DFT results

We ran HSE06 on r²SCAN geometries on an In atom (neighbours O at 2.07, 2.16, 2.18, 2.19, 2.33 and 2.36 Å; nearest metal Ga at 3.15 Å; 3.94 Å from the defect) at an O vacancy with one H 2.5 Å away (charge 0; as H on metal; the missing O was bonded to 2 In and 2 Zn; the metals nearest to the vacant site are In at 2.3 Å, Zn at 2.4 Å, Zn at 2.4 Å, In at 2.8 Å and Zn at 2.9 Å) in amorphous InGaZnO4 (remark: a learned potential made the glass; it may ionize in a larger cell; this form is never the stable one in HSE06) and found that its s contribution to the local spin moment in the PAW sphere is 0.007 electrons, its p-orbital spin population in the atom's PAW sphere is 0.001 electrons and its d spin density integrated over the atom's PAW sphere is 0.001 electrons.